{"compound": "Sn4SSeTe2", "space_group": "R-3m", "system": "pressurized to 6 GPa", "method": "PBEsol", "lowest optical phonon at the zone centre (negative if imaginary) [cm⁻¹]": 57.38}
{"compound": "CaAl2As2", "space_group": "R-3m", "method": "PET-OMAD-S (machine-learned potential)", "volume [Å³ per atom]": 22.9}